First-principles data

[PBEsol] MgZn3S2Te2 (C2) (remark: without LO-TO splitting): highest phonon wavenumber at q = 0 (without LO–TO splitting) = 349 cm⁻¹
[rev-vdW-DF2] InS (R-3m): calculated direct band gap = 0.556 eV [experiment: InS (β, orthorhombic): smallest direct gap 2.58 eV]
[r2SCAN] Nb2O5 (C2/m), +2% uniaxial strain along [001] (remark: without LO-TO splitting): highest phonon wavenumber at q = 0 (without LO–TO splitting) = 967 cm⁻¹ [experiment: unstrained Nb2O5 (N, C2/m): highest zone-centre phonon 995 cm⁻¹ (298 K)]
[r2SCAN] triclinic BaPtSe6 (P-1): enthalpy of formation = -0.6 eV per atom
[r2SCAN] Sc6CuAuIn4 (I4/mmm), +3% biaxial strain in the (001) plane, other dimensions held: lowest zone-center optical phonon frequency (negative if imaginary) = -45.67 cm⁻¹
[LDA] trigonal YInSe3 (P3m1): directionally averaged hole effective mass (harmonic mean) = 0.470 m0
[N12] monoclinic TlInSe2O6F2 (Pm) (remark: doubtful: it includes the strain energy of another functional's geometry): enthalpy of formation = -1.2 eV per atom
[r2SCAN+D3(BJ)] tetragonal Rb2VF4 (I4/mmm), +1% (001) biaxial strain: magnetization M = 0.0 μB/atom
[PET-OMat-S (machine-learned potential)] tetragonal BeCu2SiTe4 (I-4) (remark: without LO-TO splitting): highest phonon wavenumber at q = 0 (without LO–TO splitting) = 433 cm⁻¹
[r2SCAN+SOC] La2YLuPSbBi2 (Pm): average volume per atom = 31 Å³ per atom
[MVS] rhombohedral Sr2FeCuO6 (R-3): density of electronic states g(E) within roughly 0.2 eV on either side of the Fermi level = 0.459 states/eV per atom, spin polarization around the Fermi energy = -49.42 %, highest spin magnetic moment among all atomic sites = 2.915 Bohr magnetons
[SCAN] tetragonal BaCaAg2Te2F2 (P4mm), in the unit cell of BaSrAg2Te2F2: calculated band gap Eg = 1.6 eV